DFT-PBEsol predicts that antimony incorporated on the tungsten sublattice in wolframite-type MgWO4 (1 out of 4) has a net spin moment of the cell of 1 μB and a largest spin moment on one atom of 0.227 μB. DFT-r2SCAN gives neutral antisite sodium on the thallium sublattice in Na2LiTlCl6 [R3, No. 146] (40-site supercell) a net spin moment of the cell of 2 μB and a largest spin moment on one atom of 0.460 μB.